Simulation summary

According to DFT-HSE06, the (010) Co5 Ni6 Pd1 surface (Cmmm, orthorhombic) (15.7 Å slab) has a work function Φ of 4.43 eV.